First-principles data

La_Ge in Ge was studied in DD-RSH-CAM, where its nearest-neighbour La–Ge distance, charge state +1 equals 2.82 Å, its off-center displacement of La (charge state +1) equals 1.32 Å, its nearest-neighbour La–Ge distance, charge state -1 equals 2.84 Å and its off-center displacement of La (charge state -1) equals 1.29 Å.